Computed values

Crystal & Space group & Case & Functional & Remark & Surface energy γ [J/m^2] \\
\hline
(110)-oriented Cu$_{3}$AsTe$_{4}$ surface & #215 & - & r2SCAN+rVV10 & - & 0.5 \\
(116)-oriented BaMn$_{2}$Sb$_{2}$ surface & #139 & - & r2SCAN & - & 0.6 \\
(0001)-oriented VCrAl surface & #156 & - & r2SCAN & - & 2.1 \\
zinc-blende BeS & F-43m & (110) surface & r2SCAN & - & 0.7 \\
(01$\bar{1}$2)-oriented HgNi$_{3}$O$_{4}$ surface & #164 & - & r2SCAN & - & 0.8 \\
(032)-oriented Ni$_{13}$Pt$_{2}$ surface & #2 & - & r2SCAN & - & 1.9 \\
(001)-oriented Mn$_{4}$Rh$_{2}$AlGe surface & #107 & - & r2SCAN & - & 1.3 \\
(100)-oriented PdIn surface & #198 & - & PBEsol & - & 1.1 \\
(0001)-oriented TaVC surface & #156 & - & r2SCAN & - & 2.9 \\
(10$\bar{1}$)-oriented Rb$_{3}$K$_{11}$(Se$_{3}$)(PO$_{4}$)$_{4}$ surface & #1 & - & r2SCAN & may be polar & 0.3 \\
(112)-oriented ZnMnO$_{2}$ surface & #122 & - & r2SCAN & may be polar & 1.4 \\
(10$\bar{1}$7)-oriented Ni$_{2}$FeRuO$_{6}$ surface & #146 & - & r2SCAN+U & - & 1.3 \\